First-principles data

| formula | system | method | remark | result |
|---|---|---|---|---|
| AlHI2* → AlHI* + I* on Al/Ni-terminated NiAl(110) | - | rev-vdW-DF2 | this method missed its lab check | activation energy from the adsorbed reactant 0.09 eV; E_TS − E(gas-phase reactant) -2.09 eV |
| the reaction CH2CC* → CH2C* + C* on Mo/N-terminated β-Mo2N(001) | - | optB88-vdW//rev-vdW-DF2 | the same calculation in rev-vdW-DF2 missed its lab check; the program warned about an electronic state | activation energy from the adsorbed reactant 1.69 eV |
| the reaction COOH* → COH* + O* on Mo(111) | - | RPBE//rev-vdW-DF2 | - | activation energy from the adsorbed reactant 1.19 eV |
| Al(CH3CH(CH2)CH3)(Me-amd)(ads) → Al(CH3CH(CH2)CH3)(ads) + Me-amd(ads) on RhAl(110) (Al/Rh termination) | Me-amd: N,N'-dimethylacetamidinate | RPBE//rev-vdW-DF2 | DFT didn't follow the whole path | activation energy from the adsorbed reactant 0.52 eV |
| the reaction CH2NH2* → CH2* + NH2* on Al-terminated γ-TiAl(110) | - | rev-vdW-DF2 | this method missed its lab check | activation energy from the adsorbed reactant 0.80 eV |
| CH3CH2CH2* → CH3CH2CH* + H* on N/Ti-terminated TiN(100) | - | r²SCAN+rVV10//rev-vdW-DF2 | the same calculation in rev-vdW-DF2 missed its lab check | activation energy from the adsorbed reactant 2.10 eV |
| SiH3OC(CH3)(CHC(CH3)(O))* → SiH2OC(CH3)(CHC(CH3)(O))* + H* on Co/Si-terminated CoSi2(110) | - | r²SCAN+rVV10//rev-vdW-DF2 | the same calculation in rev-vdW-DF2 missed its lab check; a lower, chelated state may have been missed; it probably has a faster way to split | activation energy from the adsorbed reactant 0.19 eV |
| the reaction BHOC(CH3)(CHC(CH3)(O))* → BOC(CH3)(CHC(CH3)(O))* + H* on Ni(111) | - | RPBE//rev-vdW-DF2 | - | activation energy from the adsorbed reactant 0.26 eV |
| the reaction CH3CH* → CH3C* + H* on Si-terminated NiSi2(111) | - | RPBE//rev-vdW-DF2 | - | activation energy from the adsorbed reactant 1.57 eV |
| the reaction W((CH3)3CN)2(N(CH3)2)2* → W((CH3)3CN)2(N(CH3)2)* + N(CH3)2* on Si-terminated tetragonal WSi2(112) | - | optB88-vdW//rev-vdW-DF2 | the same calculation in rev-vdW-DF2 missed its lab check | activation energy from the adsorbed reactant 0.57 eV; E_TS − E(gas-phase reactant) -2.34 eV |
| CCNH* → CCN* + H* on Ni/Si-terminated NiSi(111) | - | RPBE//rev-vdW-DF2 | - | activation energy from the adsorbed reactant 1.41 eV |
| the reaction CH3C(O)CHC(CH2)O* → CH2C(O)CHC(CH2)O* + H* on Rh(111) | - | RPBE//rev-vdW-DF2 | - | activation energy from the adsorbed reactant 0.52 eV |
| the reaction CO2* → CO* + O* on Ir(211) | - | RPBE//rev-vdW-DF2 | - | activation energy from the adsorbed reactant 0.54 eV; E_TS − E(gas-phase reactant) 0.48 eV |
| the reaction Al(N(CH3)2)F* → Al(N(CH3)2)* + F* on Al-terminated Al3Ti(110) | - | RPBE//rev-vdW-DF2 | - | activation energy from the adsorbed reactant 1.04 eV |
| the reaction Ru(Me-amd)(CO)* → Ru(Me-amd)* + CO* on Ru(0001) | Me-amd: N,N'-dimethylacetamidinate | optB88-vdW//rev-vdW-DF2 | the same calculation in rev-vdW-DF2 missed its lab check; close to its periodic image, so may depend on the cell's size | activation energy from the adsorbed reactant 0.33 eV |
| elementary step cyclo-CH(SiCl2)CHCHCHCH* → (Cp)* + SiCl2* on the Si termination of IrSi(011) (cell axes b < a < c) | - | rev-vdW-DF2 | this method missed its lab check | activation energy from the adsorbed reactant 1.12 eV |
| C2H6* → C2H5* + H* on C49 TiSi2(021) (Si-terminated, a < c < b setting) | - | r²SCAN+rVV10//rev-vdW-DF2 | the same calculation in rev-vdW-DF2 missed its lab check | activation energy from the adsorbed reactant 1.45 eV; E_TS − E(gas-phase reactant) 1.25 eV |
| the reaction SiCl3CH3* → CH3* + SiCl3* on Si-terminated TaSi2(10-12) | - | rev-vdW-DF2 | this method missed its lab check | activation energy from the adsorbed reactant 1.60 eV; E_TS − E(gas-phase reactant) 1.16 eV |
| the reaction CH3C* → CH2C* + H* on Al-terminated RuAl(100) | - | r²SCAN+rVV10//rev-vdW-DF2 | the same calculation in rev-vdW-DF2 missed its lab check | activation energy from the adsorbed reactant 0.78 eV |
| reaction CN* → C* + N* on Mo/Si-terminated tetragonal MoSi2(110) | - | RPBE//rev-vdW-DF2 | - | activation energy from the adsorbed reactant 1.46 eV |
| CH3NH* → CH2NH* + H* on Hf/N-terminated HfN(100) | - | rev-vdW-DF2 | this method missed its lab check; the program warned about an electronic state | activation energy from the adsorbed reactant 0.84 eV |
| *CH3NHCHCH2 → *CH3NHCCH2 + *H over Co(0001) | - | RPBE//rev-vdW-DF2 | - | activation energy from the adsorbed reactant 0.55 eV; E_TS − E(gas-phase reactant) 0.44 eV |
| the reaction cyclo[CH2CH2CH2CH2CH2CH2CHCH]* → cyclo[CH2CH2CH2CHCH2CH2CHCH]* + H* on Si-terminated PtSi(011) (axes b < a < c) | - | rev-vdW-DF2 | this method missed its lab check | activation energy from the adsorbed reactant 2.27 eV; E_TS − E(gas-phase reactant) 0.39 eV |
| NH2* → NH* + H* on Al/Sc-terminated Al3Sc(111) | - | r²SCAN+rVV10//rev-vdW-DF2 | the same calculation in rev-vdW-DF2 missed its lab check | activation energy from the adsorbed reactant 1.01 eV |
| surface reaction SiFI* → SiI* + F* on the Ni-terminated δ-Ni2Si(100) surface (axes b < a < c) | - | rev-vdW-DF2 | this method missed its lab check; an adsorbate has partly split | activation energy from the adsorbed reactant 1.28 eV |
| the reaction Al(N(CH3)2)2* → Al(N(CH3)2)* + N(CH3)2* on Al-terminated θ-CuAl2(001) | - | r²SCAN+rVV10//rev-vdW-DF2 | the same calculation in rev-vdW-DF2 missed its lab check; the surface itself rearranges | activation energy from the adsorbed reactant 0.76 eV |
| surface decomposition of AlH(CH3)2Cl* to AlH(CH3)2* + Cl* on the Al termination of Al3Ta(110) | - | rev-vdW-DF2 | this method missed its lab check | activation energy from the adsorbed reactant 0.43 eV |
| AlH(CH2CHCH2)(ads) → AlH(ads) + CH2CHCH2(ads) on mixed-terminated (Al/Ir) IrAl(110) | - | optB88-vdW//rev-vdW-DF2 | the same calculation in rev-vdW-DF2 missed its lab check | activation energy from the adsorbed reactant 0.49 eV |
| reaction Al(CH3CH(CH2)CH3)2(CH2CHCH2)* → Al(CH3CH(CH2)CH3)(CH2CHCH2)* + CH3CH(CH2)CH3* on Al/Co-terminated CoAl(110) | - | optB88-vdW//rev-vdW-DF2 | the same calculation in rev-vdW-DF2 missed its lab check; a bond is so stretched that an adsorbate may be little more than its pieces; the program warned about an electronic state | activation energy from the adsorbed reactant 0.43 eV |
| dissociation of adsorbed HCHO into adsorbed CH2 and an adsorbed O atom on Si-terminated MnP-type RhSi(011) (axes b < a < c) | - | optB88-vdW//rev-vdW-DF2 | the same calculation in rev-vdW-DF2 missed its lab check | activation energy from the adsorbed reactant 1.15 eV; E_TS − E(gas-phase reactant) -0.47 eV |
| reaction SiCl3N(CH3)2* → SiCl2N(CH3)2* + Cl* on Si-terminated ZrSi2(021) (axes c < a < b) | - | optB88-vdW//rev-vdW-DF2 | the same calculation in rev-vdW-DF2 missed its lab check | activation energy from the adsorbed reactant 0.50 eV; E_TS − E(gas-phase reactant) -0.32 eV |